DFT results

* NaRhS2 (#166), neutral O interstitial (O_i), 28-atom supercell: HISS theoretical maximum gap around the Fermi energy 2.855 eV, theoretical energy gap between occupied and unoccupied states 2.855 eV
* open-framework elemental silicon (Si24) (#63), substitutional Zn dopant (Zn_Si) (site 1 of 3), site fraction 1/60: DFT (r2SCAN) (remark: doubtful: the moment doesn't fit the electron count, so bands are partly filled on this k-mesh) total spin moment ms of the cell 1 μ_B, largest atomic spin magnetic moment 0.233 μ_B
* GaAlGe, slab model of the (110) surface, around 11 Å in thickness, indices relative to the ordered structure's axes: WC work function 4.21 eV
* Ag8Ge (#12): HSE12s (remark: doubtful) DOS near EF (about ±0.4 eV) 0.218 states/eV per atom
* Mg2In3GaO8 (#166), Pb incorporated on the In sublattice (Pb_In), site fraction 1/12: DFT (r2SCAN) total spin moment ms of the cell 0.926 μ_B, largest atomic spin magnetic moment 0.174 μ_B
* Hf3Zr2TaN6 (#156), neutral Hf vacancy defect (Vac_Hf) (site 3 of 3), 48-atom supercell: r2SCAN+rVV10 DOS near EF (about ±0.4 eV) 0.234 states/eV per atom
* PtPdNi2Si2Ge2 (Pm): MACE-MPA-0 (machine-learned potential) transverse sound velocity vt of the polycrystalline aggregate 2.524 km/s, elastic-constant Debye temperature TD 346.3 K
* BaMgAg2V2O8 (#147): SevenNet-0+D3(BJ) (machine-learned potential) C44 26.58 GPa, isotropic Poisson ratio (VRH) 0.357
* palladium(II) diphosphate (#15), Ga incorporated on the Pd sublattice (Ga_Pd) (site 2 of 2), site fraction 1/8: PET-OMat-S (machine-learned potential) substitutional energy -2.50 eV
* WMoGe2Si2 (#38), neutral Ge-on-Si antisite (Ge_Si) (next to 3 Ge, 3 Mo, 2 Si and 2 W), 36-atom host supercell, chemical potentials taken from the elemental phases: MACE-MPA-0 (machine-learned potential) ΔEf 0.55 eV
* CsKNa2Te2 (#164), (10-10) surface plane, slab thickness = 9.3 Å: HSE12 electron affinity (EA) 2.22 eV
* cotunnite-type manganous fluoride, (001) surface plane, slab thickness = 6.9 Å: r2SCAN+rVV10 (remark: not the ground state) magnetic moment 1.67 μ_B/atom
* Mg3HgTeSe3 (#160): hybrid DFT (HSE06) theoretical E_gap 1.98 eV
* ScAl2N3 (#187), neutral N vacancy defect (Vac_N) (next to 3 Al and 2 Sc), 48-atom supercell: DFT (r2SCAN) total spin moment ms of the cell 1 μ_B, largest atomic spin magnetic moment 0.038 μ_B
* Ga4Al4Se7S (P3m1), neutral Ga vacancy (site 4 of 4), 48-atom cell: HSE06+D3(BJ) theoretical maximum gap around the Fermi energy 1.597 eV, theoretical energy gap between occupied and unoccupied states 0.000 eV
* Zn3SSe2 (#8), As incorporated on the Se sublattice (As_Se) (site 1 of 4), site fraction 1/12: MACE-MPA-0 (machine-learned potential) substitutional energy 1.56 eV